Computed values

crystal; case; theory; remark; result
single Ir atom on freestanding monolayer h-BN with a divacancy; at the top of the penetration barrier; r2SCAN+rVV10; -; "atom-to-midplane distance of the sheet 0.21 Å; net Bader charge of Ir 0.31 e; Hirshfeld magnetic moment of Ir 0.70 μ_B; net spin magnetization 1 μ_B; minimum Ir–N separation 1.91 Å; minimum Ir–B separation 1.94 Å"
single Hf atom on freestanding 1H-phase WSe₂ monolayer with two Se vacancies on opposite faces at nearest sites; at the top of the penetration barrier; r2SCAN+rVV10; -; "atom-to-midplane distance of the sheet 0.22 Å; net Bader charge of Hf 1.59 e; Hirshfeld magnetic moment of Hf 0.00 μ_B; net spin magnetization 0 μ_B; minimum Hf–W separation 2.47 Å; minimum Hf–Se separation 2.48 Å"
single Sc adatom on suspended graphene with a tetravacancy made by removing one C atom and its three neighbours, each of its 6 edge atoms terminated by one H; at the top of the penetration barrier; r2SCAN+rVV10; -; "atom-to-midplane distance of the sheet 0.01 Å; net Bader charge of Sc 1.39 e; Hirshfeld magnetic moment of Sc 0.78 μ_B; net spin magnetization 1 μ_B; minimum Sc–H separation 2.13 Å; minimum Sc–C separation 2.23 Å"
single Pd atom on freestanding pristine hexagonal bilayer SiO₂; at its final position after adsorption; r2SCAN+rVV10; this method missed its lab check; atom-to-midplane distance of the sheet 0.01 Å
Mn single atom on pristine 1T-phase HfS₂ monolayer, free-standing; at its final position after adsorption; r2SCAN+rVV10; this method missed its lab check; atom-to-midplane distance of the sheet 2.25 Å
single Sb atom on freestanding 1H-phase MoS₂ monolayer with two S vacancies on opposite faces at nearest sites; at its final position after adsorption; r2SCAN+rVV10; this method missed its lab check; atom-to-midplane distance of the sheet 2.17 Å
single Mn atom on freestanding 1H-phase TaS₂ monolayer with two S vacancies on opposite faces at nearest sites; at its final position after adsorption; rev-vdW-DF2; the same calculation in r2SCAN+rVV10 missed its lab check; atom-to-midplane distance of the sheet 2.07 Å
single Na atom on freestanding 1H-phase WS₂ monolayer with two S vacancies on opposite faces at nearest sites; at its final position after adsorption; r2SCAN+rVV10; this method missed its lab check; atom-to-midplane distance of the sheet 2.85 Å
single Ca adatom on free-standing graphene with a divacancy whose reconstruction gives three five-membered and three seven-membered rings; at the top of the penetration barrier; r2SCAN+rVV10; -; "atom-to-midplane distance of the sheet 0.19 Å; net Bader charge of Ca 1.43 e; Hirshfeld magnetic moment of Ca 0.05 μ_B; net spin magnetization 0 μ_B; minimum Ca–C separation 2.11 Å; sheet deformation energy 10.32 eV"
one V atom on free-standing monolayer 1H-WSe2 with two Se vacancies, one in each face and as close as they can be; at the transition state for passing through; r2SCAN+rVV10; -; "atom-to-midplane distance of the sheet 0.49 Å; net Bader charge of V 0.58 e; Hirshfeld magnetic moment of V 0.24 μ_B; net spin magnetization 1 μ_B; minimum V–W separation 2.21 Å; minimum V–Se separation 2.65 Å"
single Ir adatom on free-standing graphene with a divacancy whose reconstruction gives three five-membered and three seven-membered rings; at its final position after adsorption; r2SCAN+rVV10; this method missed its lab check; atom-to-midplane distance of the sheet 1.76 Å
Ca single atom on defective free-standing 1H-MoS₂ monolayer with a seven-atom vacancy (1 Mo + its 6 S neighbours); at its final position after adsorption; r2SCAN+rVV10; this method missed its lab check; atom-to-midplane distance of the sheet 1.46 Å